C15 LaAl₂, In_Al center, 1 of 16 replaced; HSE03; mean density of states in a window of roughly ±0.4 eV centred on E_F: 0.498 states/eV per atom
CaZrIr₄Si₄ (calcium zirconium iridium silicide) [No. 123]; vdW-DF-cx; mean density of states in a window of roughly ±0.4 eV centred on E_F: 0.310 states/eV per atom